Within B3LYP-D4/C-PCM, the third intermediate in the aqueous cleavage of the Si-N bond of SiF3-N(CH3)2 (a cluster model of SiCN) by F⁻ (3 further explicit waters, etchant at 1 mol/L, associative path; at this point: adduct) is found to have a silicon–nitrogen separation along the bond to the leaving group of 2.027 Å, a Si–O distance to the incoming group of 1.751 Å and a ∠(new ligand–central atom–leaving group) of 87 °.
the second transition state in the aqueous cleavage of the Si-N bond of Si(OSiH3)3-NHSiH3 (a cluster model of silicon oxynitride) by H2F3⁻ (3 further explicit waters, etchant at 1 mol/L, associative path; at this point: H transfer) was studied in B3LYP-D4/C-PCM, where its silicon–nitrogen separation along the bond to the leaving group equals 1.803 Å and its magnitude of the imaginary vibrational frequency equals 946 cm^-1.
the second intermediate in the aqueous cleavage of the Si-N bond of SiF3-N(SiH3)2 (a cluster model of silicon nitride) by water (4 further explicit waters, in pure water, associative path; at this point: adduct) was studied in B3LYP-D4/C-PCM, where its silicon–nitrogen separation along the bond to the leaving group equals 1.740 Å, its Si–O distance to the incoming group equals 1.677 Å and its ∠(new ligand–central atom–leaving group) equals 125 °.
Within B3LYP-D4/C-PCM, the third intermediate in the aqueous cleavage of the Si-N bond of Si(OSi(OH)3)(OH)2-NHSiH3 (a cluster model of nitride with silica on it) by F⁻ with NH4⁺ (3 further explicit waters, etchant at 1 mol/L, its parts already together, associative path; at this point: adduct) is found to have a silicon–nitrogen separation along the bond to the leaving group of 2.110 Å, a Si–F distance to the incoming group of 1.741 Å and a ∠(new ligand–central atom–leaving group) of 174 °.
the third intermediate in the aqueous cleavage of the Si-N bond of Si(NH2)2(OH)-NH2 (a cluster model of silicon nitride) by acid hydrolysis with H3O⁺ (3 further explicit waters, etchant at 1 mol/L, associative path; at this point: adduct) was studied in B3LYP-D4/C-PCM, where its silicon–nitrogen separation along the bond to the leaving group equals 1.950 Å.
Within B3LYP-D4/C-PCM, the third transition state for NH3-assisted hydrolysis of the Si–N bond in the silicon nitride cluster model SiH(OH)2-NHSiH3 in aqueous solution (3 further explicit waters, etchant at 1 mol/L, associative path; at this point: Si-N breaks) is found to have a silicon–nitrogen separation along the bond to the leaving group of 2.407 Å and a magnitude of the imaginary vibrational frequency of 119 cm^-1.
the second transition state in the aqueous cleavage of the Si-N bond of SiF3-N(SiH3)2 (a cluster model of silicon nitride) by acid hydrolysis with H3O⁺ (6 further explicit waters, etchant at 1 mol/L, associative path; at this point: H transfer) was studied in B3LYP-D4/C-PCM, where its silicon–nitrogen separation along the bond to the leaving group equals 1.731 Å and its magnitude of the imaginary vibrational frequency equals 452 cm^-1.
the second intermediate in the aqueous cleavage of the Si-N bond of Si(NH2)2(OH)-NH2 (a cluster model of silicon nitride) by HO2⁻ (keeping its O-O bond) (3 further explicit waters, etchant at 1 mol/L, associative path; at this point: adduct) was studied in B3LYP-D4/C-PCM, where its silicon–nitrogen separation along the bond to the leaving group equals 2.045 Å.